First-principles data

Nb₃B₄ [Immm, #71], single-crystalline, (001) top surface, in-plane current with I ⟂ [100], specularity parameter p = 0 at all surfaces by r2SCAN + a Boltzmann size-effect model (remark: not checked against measurements; its bulk resistivity comes from a calculation that missed its lab check) → ρ_film (5 nm, 295 K) 18.5 μΩ cm, ρ_film (10 nm, 295 K) 14.7 μΩ cm, ρ_film (20 nm, 295 K) 12.4 μΩ cm